Computed values

Within ωB97M-V//r2SCAN+rVV10, the reaction O-H* + Zr(NEtMe)4 → O-Zr(NEtMe)3* + HNEtMe (first ligand exchange) on α-cristobalite SiO<sub>2</sub>(101) terminated by 4.9 non-geminal single silanol groups per nm² (1.63 nm² supercell) (remark: r2SCAN+rVV10 missed its lab check on barriers; no saddle was found; other bonds change too) is found to have an energetic span of the reaction path, desorption included (largest rise from any state to a later one) of 0.30 eV.

the gas-phase ion-pair formation e⁻ + Si(SiH3)F → Si(SiH3)⁺ + F⁻ + e⁻ was studied in r2SCAN-D4//ωB97X-D3(BJ) (remark: not checked against measurements), where its thermochemical reaction threshold ΔE(0 K) equals 10.46 eV.

Within r2SCAN molecular dynamics, the recoil ejection of Si from the surface of clean Si<sub>0.5</sub>Ge<sub>0.5</sub>(100)-p(2×2) surface with buckled dimers (kick 25° from the outward normal at a random open azimuth to the Si atom, which has 3 Si-Ge bonds to the surface and lies 0.88 Å below the highest atom, 1.22 nm² cell at 0 K, one trajectory after a recoil of 6.818 eV) is found to have a sphere-integrated magnetic moment on the Si after 93.01 fs of 0.54 Bohr magnetons and a sphere-integrated magnetic moment on the Si after 118.68 fs of 0.56 Bohr magnetons.

substitutional F at the O site in a-InGaZnO with In:Ga:Zn = 1:1:2 (for E<sub>F</sub> at the conduction band minimum and ½F<sub>2</sub> and ½O<sub>2</sub> reservoirs, at the oxygen site formerly bound to zinc at 1.88 and 1.88 Å and indium at 2.08 Å) was studied in HSE06 (relaxed in HSE06) (remark: a learned potential made the glass; not checked against measurements; one site in one model; may include the glass's own relaxation), where its formation energy in charge state +1 equals -0.98 eV.

Within transition-state theory on rev-vdW-DF2//r2SCAN+rVV10, tetrakis(ethylmethylamido)hafnium adsorbed on a full inhibitor layer of acetic acid (bound by AcOH + NH2* → C2H3O2* + NH3; 4.3 per nm²) on a-Si<sub>3</sub>N<sub>4</sub> surface bearing 4.3 NH<sub>2</sub> groups and 4.3 NH groups per nm² (surface cell area 1.16 nm²) (remark: not checked against measurements; crowded by its periodic images; one patch of a glass that a learned potential made; the slab has a lower form; with estimated vibrations) is found to have a log10 k<sub>des</sub> (k<sub>des</sub> in s⁻¹) for desorption of the intact molecule at 150 °C of 11.6.

A Pd atom occupying a Ga lattice site (Pd<sub>Ga</sub>) in α-Ga<sub>2</sub>O<sub>3</sub> [R-3c] was studied in HSE06 (remark: less sure for a partly filled d or f shell; the host's gap may be too narrow), where its (+1/0) defect level above the top of the valence band equals 2.72 eV, its (+1/0) defect level below the bottom of the conduction band equals 1.92 eV, its (0/−1) defect level above the top of the valence band equals 3.20 eV and its (0/−1) defect level below the bottom of the conduction band equals 1.44 eV.

the reaction CO* → C* + O* on Al-terminated Al<sub>3</sub>Ti(110) was studied in r2SCAN+rVV10//rev-vdW-DF2 (remark: the same calculation in rev-vdW-DF2 missed its lab check), where its reaction barrier measured from the adsorbed reactant equals 0.74 eV and its transition-state energy relative to the gas-phase reactant equals -0.55 eV.

a pair of neutral Be and Hf atoms in vacuum (lowest state found, V(r)/(Z_1Z_2e²/4πε_0r)) was studied in scalar-relativistic r2SCAN (remark: not checked against measurements), where its screening function at an interatomic distance of 0.15 Å equals 0.311, its screening function at an interatomic distance of 0.2 Å equals 0.229, its screening function at an interatomic distance of 0.25 Å equals 0.173, its screening function at an interatomic distance of 0.3 Å equals 0.135, its screening function at an interatomic distance of 0.35 Å equals 0.107 and its screening function at an interatomic distance of 0.4 Å equals 0.0856.

an adlayer of atomic Cl on Si-terminated Mo5Si3(110) (1.01 nm² cell) was studied in rev-vdW-DF2, where its work function for an areal density of 1.0 adsorbates per nm² equals 4.98 eV, its average QTAIM (Bader) charge per adsorbate at 1.0 nm⁻² equals -0.55 e, its work function for an areal density of 2.0 adsorbates per nm² equals 5.03 eV, its average QTAIM (Bader) charge per adsorbate at 2.0 nm⁻² equals -0.54 e, its work function for an areal density of 3.0 adsorbates per nm² equals 5.06 eV and its average QTAIM (Bader) charge per adsorbate at 3.0 nm⁻² equals -0.54 e.

Within r2SCAN+rVV10, a free-standing (110) slab of polar orthorhombic (Pca21) ZrO<sub>2</sub> with 8 cation layers (polar axis along c, under +3% biaxial strain, clean surfaces) (remark: not checked against measurements) is found to have a separation of cation layers 1 and 2 (layer 1 outermost, mean of the two faces) of 1.229 angstrom, a separation of cation layers 2 and 3 (layer 1 outermost, mean of the two faces) of 2.240 angstrom, a separation of cation layers 3 and 4 (layer 1 outermost, mean of the two faces) of 1.434 angstrom and a separation of cation layers 4 and 5 (layer 1 outermost, mean of the two faces) of 2.134 angstrom.

Within r2SCAN + SOC + Boltzmann transport with a constant mean free path, SrNi<sub>2</sub>As<sub>2</sub> [I4/mmm] (at the r2SCAN equilibrium geometry) (remark: not checked against measurements) is found to have a three-axis average of the transverse orbital MR at a field-mean free path product of 100 T nm of 1.0 %, a three-axis average of the transverse orbital MR at a field-mean free path product of 1000 T nm of 34 %, an orbital LMR at B × MFP = 100 T nm (mean of three axes) of 0.32 % and an orbital LMR at B × MFP = 1000 T nm (mean of three axes) of 9.9 %.

Within r2SCAN+rVV10//rev-vdW-DF2, the reaction Co(Cp)* → Co* + (Cp)* on Si-terminated CoSi2(111) precovered with 16.1 Si per nm² (1.12 nm² cell) (remark: the same calculation in rev-vdW-DF2 missed its lab check on clean surfaces' barriers) is found to have a reaction barrier measured from the adsorbed reactant of 1.91 eV, a reverse activation barrier from the separately adsorbed products of 0.68 eV and a transition-state energy relative to that on the clean surface, both referenced to the gas phase of 0.84 eV.

Within transition-state theory on optB88-vdW//r2SCAN+rVV10, the reaction Hf(NMe2)4 → C8H23HfN4* + H* (by C-H scission; Hf(NMe2)4 = tetrakis(dimethylamido)hafnium) at a full inhibitor layer of pyridine (bound by pyridine → C5H4N* + ½ H2; 4.6 per nm²) on bare Mo(110) (1.54 nm² cell, gas at 10 Pa) (remark: not checked against measurements; with estimated vibrations) is found to have an Arrhenius activation energy E<sub>a</sub> with the adsorbed state as initial state, T = 250 °C of 2.04 eV, a log10 of the first-order rate constant for reaction of the adsorbed species, in s⁻¹, at 250 °C of -10.6 and a log10 of the probability of reaction per gas-surface collision at 250 °C of -22.3.

An H atom (of a hydroxyl; nearest O at 0.996 and 1.78 Å; its O has In at 2.24 Å (which has 6 O), In at 2.26 Å (6 O), In at 2.27 Å (6 O)) at interstitial H (charge -1; as a hydroxyl; nearest metals In at 2.9 Å, In at 2.9 Å, In at 2.9 Å, In at 3.0 Å and In at 3.0 Å) in a-In<sub>2</sub>O<sub>3</sub> was studied in HSE06 on r2SCAN geometries (remark: such values missed their lab check, which had only other elements; a learned potential made the glass; it may ionize in a larger cell; metals trap two of the electrons, and in HSE06 such forms are almost never as stable as charge +1; includes a lasting rearrangement of the glass), where its NQCC C_Q for ²H equals 0.207 MHz and its η (EFG) equals 0.01.

An O atom (bonded to C, and to Ru of the surface) of intact adsorbed HCOOH on Ru(0001) surface with a 1/4 ML p(2×2) oxygen adlayer in hcp hollow sites (surface coverage 0.99 nm⁻²) was studied in r2SCAN ΔSCF on r2SCAN+rVV10 geometries, where its O 1s core-level binding energy relative to E<sub>F</sub> (calibrated against one experimental peak) equals 532.23 eV.

Within r2SCAN, N-doped amorphous Ga-Zn-O (one N_O, Ga:Zn = 5:1) (in place of an O atom that had two Ga neighbors at 1.80 and 1.83 Å and one Zn neighbor at 2.03 Å) (remark: a learned potential made the glass; not checked against measurements, and a related check on crystals missed; a single hole may be bound too weakly; one site in one model) is found to have a (+1/0) defect level below the bottom of the conduction band of 1.30 eV, a (0/−1) defect level below the bottom of the conduction band of 1.19 eV, a (+1/0) defect level above the top of the valence band of 0.96 eV and a (0/−1) defect level above the top of the valence band of 1.07 eV.